DFT results

Formula; Space group; System; Method; Remark; Result
BaVF6; R-3m; -; SevenNet-0 (machine-learned potential); without LO-TO splitting; highest phonon wavenumber at q = 0 (without LO–TO splitting) 561 cm^-1
LiCa2AgBr6; R3; +1.5% uniaxial strain along [1-100]; DFT-r2SCAN; -; "strain energy per atom 0.477 meV/atom; uniaxial stress σ (positive in tension) 0.353 GPa"